1. α-Al2O3, C-for-Al substitution paired with an Y-for-Al substitution, in the q = -1 charge state: DFT (r2SCAN) (remark: such values missed their lab check, which had only other elements) initial-state Al 2p binding-energy shift from the perfect crystal (one atom 3.0 Å from the defect's centre) -1.15 eV, initial-state Al 2p binding-energy shift from the perfect crystal (one atom 3.4 Å from the defect's centre) -0.32 eV, initial-state Al 2p binding-energy shift from the perfect crystal (one atom 3.6 Å from the defect's centre) -1.00 eV